Simulation summary

## PdPt₅Ag₂ in Immm, no. 71, +1.6% strain along [001], no Poisson relaxation
DFT (PBEsol) results
remark: without LO-TO splitting
highest-frequency Γ mode without LO–TO splitting: 214 1/cm

## W₃Ta₈Mo in Immm, no. 71, under an applied pressure of 16 GPa
PET-OMAD-S (machine-learned potential) results
remark: without LO-TO splitting
highest-frequency Γ mode without LO–TO splitting: 241 1/cm

## LuY₂Cu in P4/mmm, no. 123
SevenNet-0 (machine-learned potential) results
remark: without LO-TO splitting
highest-frequency Γ mode without LO–TO splitting: 133 1/cm

## Rb₂Li₂CaZnSe₄ in C222, no. 21
MACE-MPA-0+D3(BJ) (machine-learned potential) results
remark: without LO-TO splitting
highest-frequency Γ mode without LO–TO splitting: 381 1/cm

## orthorhombic LaInO3 in Pnma, -2.25% uniaxial strain along [100], other dimensions held
r2SCAN meta-GGA results
remark: without LO-TO splitting
highest-frequency Γ mode without LO–TO splitting: 641 1/cm

## ZrNbMoIr in F4̄3m, no. 216
HSE06 hybrid DFT results
remark: without LO-TO splitting
highest-frequency Γ mode without LO–TO splitting: 230 1/cm

## WCu₂Ag in P4/mmm, no. 123
HSE06 hybrid DFT results
remark: without LO-TO splitting
highest-frequency Γ mode without LO–TO splitting: 211 1/cm

## ZrInSn₂ in P4/mmm, no. 123
DFT (PBEsol) results
remark: without LO-TO splitting
highest-frequency Γ mode without LO–TO splitting: 159 1/cm

## MgAg₂Cu in I4/mmm, no. 139, biaxially strained by +1.2% in the (110) plane
r2SCAN meta-GGA results
remark: without LO-TO splitting
highest-frequency Γ mode without LO–TO splitting: 256 1/cm

## YPd₆Zn in P4/mmm, no. 123
DFT (PBEsol) results
remark: without LO-TO splitting
highest-frequency Γ mode without LO–TO splitting: 214 1/cm

## CsBaBr₃ in Pnma, no. 62, at the lattice parameters of CsPbBr₃
r2SCAN meta-GGA results
remark: without LO-TO splitting
highest-frequency Γ mode without LO–TO splitting: 163 1/cm

## InTe in C2/m, on the lattice of InSe
rVV10 results
remark: without LO-TO splitting
highest-frequency Γ mode without LO–TO splitting: 220 1/cm

## ZnHg₆Te₇ in R3m, no. 160
PET-OMAD-S (machine-learned potential) results
remark: without LO-TO splitting
highest-frequency Γ mode without LO–TO splitting: 179 1/cm

## CdBi₂SiN₄ in I4̄2m, no. 121, under an applied pressure of 10 GPa
HSE06 hybrid DFT results
remark: without LO-TO splitting
highest-frequency Γ mode without LO–TO splitting: 807 1/cm

## Ru₃Zn in P6̄m2, no. 187, +2% (101̄0) biaxial strain, out-of-plane dimension fixed
DFT (PBEsol) results
remark: without LO-TO splitting
highest-frequency Γ mode without LO–TO splitting: 261 1/cm

## 3R-niobium(IV) selenide
rVV10 results
remark: without LO-TO splitting
highest-frequency Γ mode without LO–TO splitting: 266 1/cm